Calculated properties

r²SCAN+rVV10 shifted to the HSE06 gap predicts that CdInICl2 (#11) has a zero-frequency electronic refractive index of 2.21, an ε_∞ of 4.87, a n at 589 nm of 2.34, a Δn (long-wavelength limit) of 0.075, a birefringence at a wavelength of 589 nm of 0.098 and a reciprocal dispersive power of 11.